Ag2B in P63/mmc | SevenNet-0 (machine-learned potential) (remark: without LO-TO splitting) | highest optical phonon frequency at Γ 398 1/cm
Zr3Ru in Immm | HSE06 | density of states within about 0.2 eV of the Fermi energy 0.768 states/eV per atom | average electron speed at the Fermi level 3.534 10⁵ m/s